{"compound": "Cu2 Ni1 O3", "space_group": "Pmmn, #59", "system": "(0 1 0) slab, 14.0-Å-thick slab", "method": "DFT (LDA)", "remark": "not the ground state", "net magnetic moment [μB/atom]": 0.07}
{"compound": "TlMnAsI6", "space_group": "P312", "system": "(11-20) surface, 3.7 Å film", "method": "DFT (PBEsol)", "net magnetic moment [μB/atom]": 0.56}
{"compound": "Fe2Ni", "space_group": "Pnma", "method": "DFT (PBEsol)", "net magnetic moment [μB/atom]": 1.73}
{"compound": "Fe1 Ni6", "space_group": "I4/mmm, #139", "method": "DFT (r2SCAN)", "net magnetic moment [μB/atom]": 1.03}
{"compound": "TaCrN", "space_group": "P31m", "system": "(10-10) surface, 8.7 Å film", "method": "DFT (PBEsol)", "net magnetic moment [μB/atom]": 0.11}
{"compound": "Co1 Rh2", "space_group": "P-3m1, #164", "method": "mBEEF", "net magnetic moment [μB/atom]": 0.75}
{"compound": "Co8 Sn1", "space_group": "I4/mmm, #139", "method": "DFT (PBEsol)", "net magnetic moment [μB/atom]": 1.25}
{"compound": "TaCrGe", "space_group": "P-62m", "system": "(10-10) surface, 5.8 Å film", "method": "DFT (r2SCAN)", "net magnetic moment [μB/atom]": 0.56}
{"compound": "Ni5 Sn1", "space_group": "Cmmm, #65", "system": "(1 0 0) slab, 5.5-Å-thick slab", "method": "hybrid DFT (HSE06)", "net magnetic moment [μB/atom]": 0.61}
{"compound": "Al2 Mn1 O8 W1", "space_group": "Cmmm, #65", "method": "DFT (r2SCAN)", "net magnetic moment [μB/atom]": 0.25}
{"compound": "MnIr3Al2", "space_group": "P-3m1", "system": "(10-10) surface, 14.7 Å film", "method": "DFT (PBEsol)", "net magnetic moment [μB/atom]": 0.64}
{"compound": "Gd2O3", "system": "(11-20) film, about 7 Å thick", "method": "hybrid DFT (HSE06)", "net magnetic moment [μB/atom]": 2.80}